First-principles data

CsCd$_2$AsTe (space group P4/mmm) / r2SCAN+rVV10 / volume: 32.0 Å³/atom
AgHgTeI (space group P212121), interstitial H / r2SCAN+rVV10, against HSE06's band edges / defect's donor level, below the conduction-band bottom: 0.92 eV / defect's acceptor level, above the valence-band top: 1.11 eV / defect's deepest level, from the nearer band edge: 0.92 eV